First-principles data

LAK on r2SCAN geometries predicts that an In atom (bonded to 5 O; 3.69 Å from the defect) at an O vacancy (charge +2; the missing O was bonded to 1 In, 1 Ga and 1 Zn; nearest metals Ga at 2.1 Å, In at 2.5 Å, Zn at 2.5 Å, In at 3.3 Å and Ga at 3.4 Å) in low-density a-InGaZnO4 (ρ = 4.75 g/cm³) (remark: such values missed their lab check, which had only other elements; a learned potential made the glass; the sign means little, as η is near 1) has a quadrupole coupling C_Q of ¹¹⁵In of -133 MHz.